{"formula": "rhombohedral Hf4ZrN5", "sg": "R-3m", "xc": "PET-OMAD-S (machine-learned potential)", "Hill shear modulus [GPa]": 152.6, "polycrystalline Young's modulus (Hill) [GPa]": 382.5, "Hill-averaged Poisson ratio": 0.254, "longitudinal sound speed in the polycrystalline material [km s⁻¹]": 6.036, "transverse sound velocity vt of the polycrystalline aggregate [km s⁻¹]": 3.467, "elastic Debye temperature θD [K]": 508.6}
{"formula": "La2ScTiO6", "sg": "P4/mmm", "xc": "DFT-PBE", "volume [Å^3/atom]": 13.0}
{"formula": "cubic Cs2SnBr6 (cesium hexabromostannate(IV))", "sg": "Fm-3m", "case": "keeping the Cs2SnI6 lattice", "xc": "DFT-r2SCAN", "remark": "without LO-TO splitting", "top zone-centre optical mode [cm-1]": 200}
{"formula": "monoclinic SnPbGeSi3N8", "sg": "Pm", "xc": "PET-MAD-S 1.6 (machine-learned potential)", "volume [Å^3/atom]": 12.6}
{"formula": "monoclinic Mg2CuV2O8", "sg": "P2_1/c", "xc": "PBE+U", "magnetic moment [μ_B/atom]": 0.08}
{"formula": "hcp nickel", "sg": "P6_3/mmc", "xc": "DFT-PBE", "unit-cell edge length a [Å]": 2.482, "lattice constant c [Å]": 4.087, "D_calc [g cm⁻³]": 8.939, "mean NN distance [Å]": 2.482, "measured": "a = 2.5, c = 4.09 Å (α, hcp); Ni (fcc, Fm-3m): density 8.9 g/cm³ (298 K)"}
{"formula": "rhombohedral K2TaNbO6", "sg": "R3m", "xc": "HSE06@PBE", "calculated min. direct gap [eV]": 3.857}
{"formula": "Mo2As2O", "sg": "R-3m", "case": "-1.5% uniaxial strain along [0001]", "xc": "DFT-r2SCAN", "density of electronic states g(E) within roughly 0.2 eV on either side of the Fermi level [states/eV per atom]": 0.654, "energy difference ΔE with respect to the unstrained lattice [meV atom⁻¹]": 2.871, "longitudinal stress in uniaxial tension (+) or compression (−) [GPa]": -3.122}